When the reaction Mo(CH2CHCH2)Cp(CO)2* + O* → MoCp(CO)2* + CH2CH(CH2)O* on Mo(321) is calculated with RPBE//rev-vdW-DF2 (remark: an adsorbate's ring lies on the surface, and has nearly left its metal; the path may rise further; the barrier may be far too high, as the path may not begin at the reactant's lowest pose; only an estimate, as no saddle converged), the reaction barrier referenced to the separately adsorbed reactants is 1.54 eV.

We ran r²SCAN+rVV10 on a surface Hf atom (bonded to 6 O, and to N of the adsorbate; 3.2 Å below the adsorbate-free surface's top heavy atom) beside intact adsorbed SiH3(NMe2) on amorphous HfO2 with 6.7 OH per nm² (coverage 0.84 per nm²) (remark: one small patch, and a learned potential made the glass) and found that its Hf-O bond length (min) is 2.01 Å, its maximum Hf–O bond length is 2.27 Å and its hafnium–nitrogen bond distance to the adsorbate is 2.59 Å.